{"compound": "NbReS₄", "space_group": "P-6m2, #187", "method": "r2SCAN", "DOS within ~0.2 eV of EF [states/eV per atom]": 0.556, "spin polarization near the Fermi level [%]": 20.44, "largest on-site spin moment [μB]": 0.542}